[DFT (r2SCAN)] Hf2Zr2CuAu intermetallic (#123), (102)-oriented surface: surface formation energy = 1.87 J/m²
[DFT (r2SCAN)] indium aluminum oxide InAlO3 (#160), (01-15)-oriented surface: surface formation energy = 1.11 J/m²
[DFT (r2SCAN)] AuCuSiTe4Zn (110) (#82) (remark: may be polar): surface formation energy = 0.30 J/m²
[r2SCAN+rVV10] CsP2Se6Y (11-28) (#149) (remark: perhaps lowered by a distortion): surface formation energy = 0.30 J/m²
[DFT (r2SCAN)] rubidium potassium arsenide RbKAs (#166), (10-11)-oriented surface: surface formation energy = 0.25 J/m²
[DFT (r2SCAN)] osmium boride Os2B (#194), (10-10)-oriented surface: surface formation energy = 3.23 J/m²
[DFT (r2SCAN)] Si2Te3 (010) (#8): surface formation energy = 0.39 J/m²
[DFT (r2SCAN)] Nb13Ge3 (Fm-3), (211) surface: surface formation energy = 2.26 J/m²
[DFT (r2SCAN)] Cu6ZnAl intermetallic (#225), (111)-oriented surface: surface formation energy = 1.44 J/m²
[r2SCAN+U] copper tantalum oxide Cu2Ta4O11 (#167), (01-12)-oriented surface (remark: perhaps lowered by a distortion): surface formation energy = 0.88 J/m²
[DFT (r2SCAN)] zinc chromium nitride ZnCr2N3 (#71), (001)-oriented surface: surface formation energy = 1.13 J/m²
[DFT (r2SCAN)] CuGaGeP4Si (110) (#82) (remark: may be polar): surface formation energy = 1.01 J/m²